Computed values

## one Zr atom filling a single Ir vacancy 0.8 Å beneath the Si-terminated (011) facet of IrSi, axes b < a < c
rev-vdW-DF2 results
remark: this method missed its lab check on pure metals
substitutional formation energy E_form (Zr supplied by solid zirconium, Ir removed to solid iridium): -0.01 eV

## alpha-Al2O3, C_O–C_Al complex, in its lowest form at each charge
DD-r²SCAN results
remark: not checked against measurements
lowest diagonal component of the elastic dipole tensor in its principal axes, for charge state -1 and a Fermi level at the valence band edge (positive if it swells the crystal): 3.3 eV
elastic dipole P_mid (intermediate eigenvalue, positive for outward expansion of the crystal), charge -1, EF = VBM: 4.8 eV
largest principal value of the elastic dipole tensor in charge state -1 with the Fermi level at the VBM (positive for lattice expansion): 8.5 eV

## aminated monoclinic HfO2(001) with 3.8 bridging NH2 and 3.8 bridging OH per nm², band of the bend of OH bonded to two Hf (the lower in wavenumber of 2 such; one mode per cell) at the reacting site before the step N-H* + SiMe3(NMe2) → N-SiMe3* + HNMe2, 1.1 nm² cell
r²SCAN+rVV10 results
remark: not checked against measurements
IR intensity per cell with the field normal to the surface: 13 km/mol

## the gas-phase protolysis WH2Cp2 + (CH3)3CNH2 → WH((CH3)3CNH)Cp2 + H2
PBE0-D3(BJ)//ωB97X-D3(BJ) results
remark: the same calculation in ωB97M-V missed its lab check on activation energies
ΔH‡(298 K) relative to separated reactants on the singlet surface: 262.3 kJ mol⁻¹

## HCOOH on the fluorinated (111) surface of bixbyite Y2O3 carrying 3.1 bridging F atoms per nm², coverage 0.52 per nm², intact
ωB97M-V//r²SCAN+rVV10 results
remark: not checked against measurements; at best metastable, as a reacted form is lower in r2SCAN+rVV10
energy of adsorption, negative when adsorption is favorable: -1.41 eV

## CoSi (P213), free-standing 0.76 nm thick (111) film, 12 atomic layers, unlike faces with the top one Co-terminated and cut 0.71 Å above the next Si layer, with 3 Cl atoms/nm² adsorbed in an ordered layer on the top face
r2SCAN results
remark: this method missed its lab check on elements' work functions; magnetic here, unlike the bulk, perhaps spuriously
mean work function φ (upper and lower surfaces): 5.06 eV

## hydroxylated wurtzite ZnO(0001) surface with 5.6 OH per nm² in bridge sites, O atom (in C2H5OZn; bonded to C and Zn) of the adsorbed product of the step O-ZnEt* + N2O → O-Zn(OEt)* + N2 (earlier: ZnEt2 binds at O-H and loses Et as C2H6), coverage 0.92 per nm²
HSE06 ΔSCF on r²SCAN+rVV10 geometries results
remark: not checked against measurements; the slab has an unscreened polarization field; the product may have lower forms
O 1s binding energy shift relative to O bonded to N in gas-phase N2O: -8.01 eV

## gaseous NbFCl4, name: tetrachlorofluoroniobium
binary-encounter-Bethe (BEB) theory on G0W0 levels//ωB97X-D3(BJ) results
remark: not checked against measurements
total ionization cross section at an incident electron energy of 100 eV: 17.8 Å²
total ionization cross section at an incident electron energy of 200 eV: 14.2 Å²
total ionization cross section at an incident electron energy of 500 eV: 8.37 Å²
total ionization cross section at an incident electron energy of 1000 eV: 5.07 Å²

## ScF3(100) surface at a six-coordinate site, top Sc atom (originally bonded to 6 F) carrying 1 OCH3 (the surface has 1 F fewer), 1.62 nm² cell
r²SCAN+rVV10 results
Bader charge of the Sc atom: 2.25 e
Σq_Bader over the ligands: -0.65 e
outward relaxation of the Sc atom: -0.34 Å
shortest scandium–surface bond length: 2.02 Å
no. of Sc-surface bonds left: 5

## the reaction Al(hfac)Cl2* → AlCl2* + hfac* on Al/Cu-terminated θ-CuAl2(101), hfac: hexafluoroacetylacetonate
rev-vdW-DF2 results
remark: this method missed its lab check; the surface itself rearranges; DFT didn't follow the whole path
forward activation barrier from the adsorbed reactant: 0.96 eV

## gaseous CuH(hfac), name: (hexafluoroacetylacetonato)hydridocopper
G0W0@ωB97X-D3(BJ)//ωB97X-D3(BJ) results
remark: not checked against measurements
negative of the energy of occupied level 25 relative to vacuum, counted from the highest, degenerate levels grouped: 17.3 eV
negative of the energy of occupied level 26 relative to vacuum, counted from the highest, degenerate levels grouped: 17.7 eV
negative of the energy of occupied level 27 relative to vacuum, counted from the highest, degenerate levels grouped: 17.9 eV
negative of the energy of occupied level 28 relative to vacuum, counted from the highest, degenerate levels grouped: 18.9 eV
negative of the energy of occupied level 29 relative to vacuum, counted from the highest, degenerate levels grouped: 18.9 eV
negative of the energy of occupied level 30 relative to vacuum, counted from the highest, degenerate levels grouped: 18.9 eV

## a-GaZnO (Ga:Zn = 5:1), O atom (neighbours Ga at 1.85 Å (which has 4 O), Ga at 1.90 Å (4 O), Ga at 1.94 Å (3 O); 2.88 Å from the defect) at an O vacancy (charge 0; the missing O was bonded to 2 Ga and 1 Zn; nearest metals Ga at 1.6 Å, Ga at 1.7 Å, Zn at 2.6 Å, Ga at 3.0 Å and Ga at 3.3 Å)
HSE06 ΔSCF on r²SCAN geometries results
remark: not checked against measurements; a learned potential made the glass
oxygen 1s core-level binding energy minus its mean value in the film without defects: 0.47 eV